Simulation summary

Within HSEsol, Li incorporated on the Au sublattice (Li_Au) in Y₄AuCu₂Zn (space group R3̄m, no. 166) (1 in 4) is found to have a density of electronic states g(E) within roughly 0.4 eV on either side of the Fermi level of 0.568 states/eV per atom. Co₄Ni₂Cu (space group P3m1, no. 156) was studied in optB88-vdW, where its density of electronic states g(E) within roughly 0.4 eV on either side of the Fermi level equals 1.035 states/eV per atom, its DOS spin polarization near E_F equals -53.04 % and its largest atomic spin magnetic moment equals 1.605 μB. A neutral native Os interstitial (Osᵢ) in PbOsO₃ (space group I4₁/amd, no. 141) (40-atom cell) was studied in DFT-r2SCAN, where its density of electronic states g(E) within roughly 0.4 eV on either side of the Fermi level equals 0.517 states/eV per atom. ErV17B12 (space group P4/m) was studied in r²SCAN+SOC, where its density of electronic states g(E) within roughly 0.4 eV on either side of the Fermi level equals 0.491 states/eV per atom, its largest atomic spin magnetic moment equals 2.817 μB and its largest orbital moment magnitude on any atom equals 2.534 μB. Within vdW-DF2, IrB2 (space group Pmmn) is found to have a density of electronic states g(E) within roughly 0.4 eV on either side of the Fermi level of 0.278 states/eV per atom. Mn incorporated on the Cr sublattice (Mn_Cr) (site 2 of 2) in Cr₂WMoC₄ (space group Pmm2, no. 25) (1 in 8) was studied in DFT-r2SCAN, where its density of electronic states g(E) within roughly 0.4 eV on either side of the Fermi level equals 0.266 states/eV per atom. Zn incorporated on the Mn sublattice (Zn_Mn) (site 2 of 2) in Mn₃CuAl₄ (space group P4/mmm, no. 123) (1 in 12) was studied in DFT-PBEsol, where its density of electronic states g(E) within roughly 0.4 eV on either side of the Fermi level equals 0.513 states/eV per atom, its DOS spin polarization near E_F equals -29.98 %, its total spin magnetic moment of the cell equals 23.58 μB and its largest atomic spin magnetic moment equals 2.268 μB. La₃InGa (space group Fmmm, no. 69) was studied in LDA (VWN), where its density of electronic states g(E) within roughly 0.4 eV on either side of the Fermi level equals 1.006 states/eV per atom. Ga incorporated on the Pt sublattice (Ga_Pt) in PtPdNi₂Ge₄ (space group Pm, no. 6) (1 in 4) was studied in DFT-PBEsol, where its density of electronic states g(E) within roughly 0.4 eV on either side of the Fermi level equals 0.358 states/eV per atom. A neutral missing Al atom (v_Al) (10-fold site) in CaNi₄Al₈ (space group C2/m, no. 12) (26-atom cell) was studied in DFT-PBEsol, where its density of electronic states g(E) within roughly 0.4 eV on either side of the Fermi level equals 0.436 states/eV per atom. Within vdW-DF2, a neutral missing Pt atom (v_Pt) (site 3 of 4) in YZr₂Pt₉ (space group P4/mmm, no. 123) (24-atom cell) (remark: doubtful: the result may owe much to the strain of another method's geometry) is found to have a density of electronic states g(E) within roughly 0.4 eV on either side of the Fermi level of 0.346 states/eV per atom. A neutral As-on-Zr antisite in HfZrTi2As2 (space group I4mm) (30-atom cell) was studied in r²SCAN+SOC, where its density of electronic states g(E) within roughly 0.4 eV on either side of the Fermi level equals 0.553 states/eV per atom. Within DFT-HSE06, Si incorporated on the C sublattice (Si_C) (site 2 of 2) in HfTi₇C₂N₂ (space group Pmm2, no. 25) (1 in 8) is found to have a density of electronic states g(E) within roughly 0.4 eV on either side of the Fermi level of 0.389 states/eV per atom. Within DFT-HSE06, Ir2Ga (space group P2/m) is found to have a density of electronic states g(E) within roughly 0.4 eV on either side of the Fermi level of 0.352 states/eV per atom. Within DFT-r2SCAN, a neutral missing Te atom (v_Te) in Ba₄BiTeO (space group Cmcm, no. 63) (28-atom cell) is found to have a density of electronic states g(E) within roughly 0.4 eV on either side of the Fermi level of 0.697 states/eV per atom. Cu substituting for Pt in MnCoPtNi (space group Pmmm) (1 in 8) was studied in DFT-r2SCAN, where its density of electronic states g(E) within roughly 0.4 eV on either side of the Fermi level equals 0.577 states/eV per atom, its DOS spin polarization near E_F equals -42.13 %, its total spin magnetic moment of the cell equals 54.65 μB and its largest atomic spin magnetic moment equals 3.842 μB. Within DFT-PBEsol, a neutral native Ce interstitial (Ceᵢ) in tetragonal CePdAl₃ (25-atom cell) (remark: doubtful: the average over energy may be far from the value at the Fermi level itself, and can even change the other way) is found to have a density of electronic states g(E) within roughly 0.4 eV on either side of the Fermi level of 1.918 states/eV per atom and a DOS spin polarization near E_F of -3.04 %. TiTe (space group P4/nmm, no. 129) was studied in rVV10, where its density of electronic states g(E) within roughly 0.4 eV on either side of the Fermi level equals 0.859 states/eV per atom. YbZn₁₁ (space group I4₁/amd, no. 141) was studied in DFT-r2SCAN (remark: doubtful), where its density of electronic states g(E) within roughly 0.4 eV on either side of the Fermi level equals 0.940 states/eV per atom. Within MGGAC, MgSnIn₄S₈ (space group R3m, no. 160) is found to have a density of electronic states g(E) within roughly 0.4 eV on either side of the Fermi level of 0.148 states/eV per atom. A neutral missing Al atom (v_Al) (next to 2 N) in Ga₆Al₂N₅As₃ (space group P1, no. 1) (32-atom cell) was studied in r²SCAN+SOC, where its density of electronic states g(E) within roughly 0.4 eV on either side of the Fermi level equals 0.095 states/eV per atom. Within TPSS, Pd2ZrSi2 (space group I4/mmm) is found to have a density of electronic states g(E) within roughly 0.4 eV on either side of the Fermi level of 0.505 states/eV per atom. GaBi3 (space group Pm-3m) was studied in AM05, where its density of electronic states g(E) within roughly 0.4 eV on either side of the Fermi level equals 0.521 states/eV per atom. Pb incorporated on the P sublattice (Pb_P) in HgAsP (space group P3m1, no. 156) (1 in 9) was studied in rVV10, where its density of electronic states g(E) within roughly 0.4 eV on either side of the Fermi level equals 0.171 states/eV per atom.